DFT results

Crystal; Space group; Case; Theory; Remark; Result
Li3Ba2NbN4; C2/c; -; r2SCAN; -; computed bandgap 2.81 eV
TiNiGe(010) slab; Pnma; 7.4 Å thick layer; LDA; doubtful: it includes the strain energy of another functional's geometry; surface formation energy 2.75 J/m^2
GaAlNSb; Cc; -; LDA; -; "computed largest energy gap near the Fermi level 0.376 eV; computed gap between the highest occupied and lowest unoccupied levels 0.376 eV"
L12 TiIr3; Pm-3m; -; PBEsol; -; "near-Fermi-level density of states (DOS, window half-width ≈ 0.2 eV) 0.666 states/eV per atom; Fermi velocity averaged over the Fermi surface 4.910 10⁵ m/s"
WAlGe; I4mm; -; r2SCAN+SOC; -; atomic volume 15.0 Å3/atom
ZrPdSn; P63/mmc; neutral Pd vacancy, 36-atom cell; r2SCAN+SOC; -; near-Fermi-level density of states (DOS, window half-width ≈ 0.4 eV) 0.595 states/eV per atom
Cu3AlTe4; P-43m; Ga substituting for Al, 1 in 4; LDA; doubtful: it includes the strain energy of another functional's geometry; substitution energy 0.64 eV
Fe6Co5Ni(10-10) slab; P-3m1; 10.3 Å thick layer; PBEsol; -; magnetic moment per atom 2.15 μB per atom
K2NiF4-type Ca2SiO4; I4/mmm; Y substitutional on Ca, site fraction 1/10; MVS; -; "computed largest energy gap near the Fermi level 4.722 eV; computed gap between the highest occupied and lowest unoccupied levels 0.000 eV"
Hf2NiAsP; P63/mmc; -; PBEsol; -; lowest zone-center optical phonon frequency (negative if imaginary) 72.60 cm^-1
ordered Ag6Si0.5Ge0.5SO8; I-4m2; -; r2SCAN; -; atomic volume 13.7 Å3/atom
AuAsTe; -; (010) film, film thickness ~8 Å, plane indexed on the ordered lattice, Sb replacing the outermost As atoms; HSE03; -; near-Fermi-level density of states (DOS, window half-width ≈ 0.2 eV) 0.321 states/eV per atom
Mo2RuCu(110) slab; P4mm; 9.0 Å thick layer; HSE06; doubtful: it includes the strain energy of another functional's geometry; surface formation energy 2.11 J/m^2
Sc5Sb4S(001) slab; I4/mmm; 14.2 Å thick layer; PET-OMAD-S (machine-learned potential); -; surface formation energy 0.65 J/m^2
CuO; P42/mmc; -; optB88-vdW; doubtful: the cells may be in different spin or electronic states, so their differences needn't come from the stated change; near-Fermi-level density of states (DOS, window half-width ≈ 0.4 eV) 0.564 states/eV per atom
TaFeSi; Pnma; Ti substitutional on Ta, site fraction 1/8; r2SCAN; -; "cell parameter a 6.136 angstrom; b lattice parameter 3.738 angstrom; lattice constant c 6.873 angstrom; ⟨dNN⟩ (dopant site, 16-fold coordination) 2.871 angstrom; volume change per atom -0.187 %"
ordered Ba1.5Ca0.5CoNaN; Fmmm; -; r2SCAN; -; E_form -0.11 eV atom⁻¹
ordered Ga2Si0.5Ge0.5Se; I-4; -; HSE06; -; E_form -0.33 eV atom⁻¹
Ta3Nb2Au; P4/mmm; neutral Au vacancy, 24-atom cell; mTASK; -; near-Fermi-level density of states (DOS, window half-width ≈ 0.4 eV) 0.865 states/eV per atom
ScAu3; Pmmn; (100) surface, 7.2 Å film; LDA; -; near-Fermi-level density of states (DOS, window half-width ≈ 0.2 eV) 0.387 states/eV per atom
NbCrNi14; P4/mmm; neutral Nb-on-Ni antisite defect (site 5 of 5), 32-site supercell; BEEF-vdW; -; "near-Fermi-level density of states (DOS, window half-width ≈ 0.4 eV) 1.301 states/eV per atom; electron spin polarization in an energy window around EF 4.06 %; largest on-site spin moment 1.759 Bohr magnetons"
ilmenite ZnSnO3; -; Ru substitutional on Zn, site fraction 1/8; r2SCAN; -; substitution energy 3.10 eV
SrAg2Zn; R3m; -; rev-vdW-DF2; doubtful: it includes the strain energy of another functional's geometry; E_form -0.21 eV atom⁻¹
Ag3Al5; P4/mmm; -; EAM (force field); -; atomic volume 16.7 Å3/atom